crystal	symmetry	system	method	remark	result
clean Ir(111) surface	-	reacted TiI4 (split into I2Ti (on Ir) and 2 × I (on Ir)), surface coverage 0.98 nm⁻²	r2SCAN on r2SCAN+rVV10 geometries	other products may be lower	work function with the adsorbate 4.41 eV
CF4 on an initially clean (100) surface of Si0.5Ge0.5 with tilted (buckled) dimers in a p(2×2) arrangement	-	molecularly adsorbed at 0.82 per nm²	rev-vdW-DF2//r2SCAN+rVV10	the same calculation in r2SCAN+rVV10 missed its lab check; one random arrangement of the alloy	adsorption energy (negative if bound) -0.17 eV
low-cristobalite SiO2 (101) facet terminated by single silanols at 4.9/nm²	-	N atom (in C6H20HfN3O3Zr; bonded to 2 C and Hf; accepting an H bond from O; one of 3 alike) of the adsorbed product of the step Zr-O-H* + Hf(NMe2)4 → Zr-O-Hf(NMe2)3* + HNMe2 (earlier: ZrCl4 binds at O-H and loses Cl as HCl, then H2O replaces the grafted group's Cl with OH, releasing HCl (three times)), surface coverage 0.61 nm⁻²	r2SCAN ΔSCF on r2SCAN+rVV10 geometries	not checked against measurements; the product may have lower forms	core-level N 1s binding-energy shift (relative to N bonded to 2 C and Hf in gaseous Hf(NMe2)4) 0.03 eV; initial-state part of the N 1s shift (relative to N bonded to 2 C and Hf in gaseous Hf(NMe2)4) 0.60 eV; final-state (screening) part of the N 1s shift (relative to N bonded to 2 C and Hf in gaseous Hf(NMe2)4) -0.57 eV
monoclinic HfO2	P21/c	P on Hf's site, net spin 0 μB at charge +1 and 1 μB at charge 0, in a metastable form at charge +1	HSE06	one charge is never the lowest (negative U); from an extrapolated curve; such values missed their lab check	relaxation energy (charge 0, from the geometry of charge +1) 3.50 eV
isolated neutral Cl–Ag atom pair	-	lowest-energy state found, separate α and β spatial orbitals	scalar-relativistic LDA	unlike r2SCAN's	net number of unpaired spins (0.4 Å apart) 0.00
2×1-reconstructed Si(001), otherwise H-terminated	-	reaction SiH2Cl2(g) → SiH2Cl* + Cl* (dissociative adsorption; SiH2Cl goes to the P atom and Cl to the Si atom) at the two atoms of one dimer (bare Si and bare P), 2.36 nm² simulation cell	rev-vdW-DF2//r2SCAN+rVV10	not checked against measurements	adsorption energy before reaction (negative if bound) -0.35 eV; reaction energy (from the separated reactants to the product) -0.71 eV
amorphous 2:1:2 indium-gallium-zinc oxide	-	O atom (neighbours Ga at 1.80 Å (which has 4 O), In at 2.11 Å (5 O), In at 2.17 Å (5 O); 1.6 Å from the defect) at an O vacancy (charge +2; the missing O was bonded to 2 In, 1 Ga and 1 Zn; nearest metals Zn at 2.0 Å, Ga at 2.4 Å, In at 2.4 Å, In at 2.4 Å and Zn at 3.2 Å)	r2SCAN	not checked against measurements; a learned potential made the glass; includes a lasting rearrangement of the glass; without the cell's charged background, about 0.2 eV higher per unit of positive charge; with the core hole its sign may differ	initial-state O 1s binding-energy shift (relative to its element's mean in the defect-free film) 0.67 eV; initial-state O 1s binding-energy shift (relative to the same atom without the defect) 0.98 eV
low-density amorphous InGaZnO4 (5.24 g/cm³)	-	O atom (bonded to 2 In and 2 Ga; 3.38 Å from the defect) at interstitial H (charge -1; as a hydroxyl; nearest metals Zn at 2.7 Å, In at 2.7 Å, Ga at 3.0 Å, Ga at 3.1 Å and In at 3.2 Å)	r2SCAN	such values missed their lab check; a learned potential made the glass; metals trap two of the electrons, and in HSE06 such forms are almost never as stable as charge +1; includes a lasting rearrangement of the glass	quadrupole coupling C_Q of ¹⁷O 3.29 MHz; field-gradient asymmetry η 0.38
amorphous 1:1:2 indium-gallium-zinc oxide	-	O atom (neighbours Ga at 1.84 Å (which has 4 O), Zn at 2.06 Å (5 O), Zn at 2.08 Å (5 O), Zn at 2.15 Å (4 O)), no defects, quench #3, broadening = 1 eV, energy calibrated to expt. ZnO peak	r2SCAN with half a core hole	such values missed their lab check; a learned potential made the glass	onset of the O K-edge absorption (where the cross-section reaches 0.25 Mb) 532.11 eV; centroid of the O K-edge absorption (over 528 to 548 eV) 538.73 eV; peak energy of the O K-edge absorption (1st of 3 peaks) 535.9 eV; peak energy of the O K-edge absorption (2nd of 3 peaks) 537.4 eV; peak energy of the O K-edge absorption (3rd of 3 peaks) 540.1 eV
non-polar orthorhombic (Pbcn) HfO2 with Ce on 12.5% of the cation sites, with the dopants filling adjacent cation planes in turn, normal to the polar phase's a axis	-	stress-free, Hf28Ce4O64 cell	HSE06 on r2SCAN+rVV10 geometries	not checked against measurements	computed band gap (counting any defect levels) 4.20 eV
amorphous Al2O3 with 7.2×10¹⁴ OH/cm²	-	reaction O-[C3H9Si]* + MoF6 → O-MoF5* + [C3H9Si]F at a full inhibitor layer of (dimethylamino)trimethylsilane (bound by SiMe3(NMe2) + H* → SiC3H9* + C2H7N; 2.7 per nm²), less one molecule per cell,, 1.11 nm² surface unit cell, gas-phase pressure of 10 Pa	transition-state theory on rev-vdW-DF2//r2SCAN+rVV10	not checked against measurements; an unconfirmed saddle; one patch of a glass that a learned potential made; the slab has a lower form; with estimated vibrations	log10 of the rate constant of the reaction from the adsorbed state in s⁻¹ (400 °C) 4.7
a free-standing (011) film of 8 cation layers cut from monoclinic (P21/c) Hf0.5Zr0.5O2	-	Hf and Zr in alternate planes, at -3% biaxial strain, bare	r2SCAN on r2SCAN+rVV10 geometries	not checked against measurements	surface energy (mean of both faces, relative to the equally strained crystal) 1.63 J/m²; energy relative to the bulk monoclinic (P21/c) phase without strain 530.0 meV per cation; energy of the equally strained crystal that it was cut from relative to the bulk monoclinic (P21/c) phase without strain 81.1 meV per cation; magnitude of the difference between its faces' vacuum levels 0.09 eV
gas-phase reaction [ZnEt2]2 → 2 ZnEt2	-	-	ωB97M-V//PBE0-D3(BJ)	not checked against measurements; the dimer is a loose pair	dissociation enthalpy at 298 K 24.1 kJ/mol; Gibbs energy of reaction at 298 K and 1 bar -29 kJ/mol; Gibbs energy of reaction at 500 K and 1 bar -69 kJ/mol; Gibbs energy of reaction at 700 K and 1 bar -108 kJ/mol
ZrO2	Pca21	interstitial Pd	HSE06	a lower state may be missing; this method missed its lab check on levels	emission width at 300 K (hole capture at charge 0) 0.76 eV
cyclo[CCCH2CHCCHCHCH2]_ads → cyclo[CCCH2CHCCCHCH2]_ads + H_ads at the rhodium (211) surface	-	-	optB88-vdW//rev-vdW-DF2	the same calculation in rev-vdW-DF2 missed its lab check	activation barrier from the adsorbed reactant 0.31 eV
the gas-phase dissociative electron attachment e⁻ + CClBr2 → CBr2 + Cl⁻	-	-	B2GP-PLYP-D3(BJ)//ωB97X-D3(BJ)	not checked against measurements	thermochemical threshold energy at 0 K -0.53 eV